First-principles data

Y-Ru compound YRu in P6₃/mmc
functional: HSE
compression modulus: 106 GPa

LaSiAl₃ in I4mm
functional: HSE
remark: without LO-TO splitting
highest Γ-point phonon frequency: 357 cm-1

VRh in Cmmm, +4.5% biaxial strain in the (100) plane, other dimensions held
functional: HISS
remark: without LO-TO splitting
highest Γ-point phonon frequency: 342 cm-1

magnesium cadmium zinc telluride Mg₂CdZnTe₄ in Amm2
functional: r2SCAN+D3(BJ)
formation enthalpy: -0.8 eV per atom

Ca2ZnPtN in P4/mmm
functional: PET-OMat-S (machine-learned potential)
remark: without LO-TO splitting
highest Γ-point phonon frequency: 596 cm-1

magnesium indium gallium sulfide MgInGa₄S₈ in F4̄3m
functional: HSE
volume: 20 Å3/atom

Hf2Zr2CN3 in P4mm
functional: GGA-PBEsol
formation enthalpy: -1.7 eV per atom

AlBN2 in P-4m2, at 5 GPa
functional: LAK
volume: 8 Å3/atom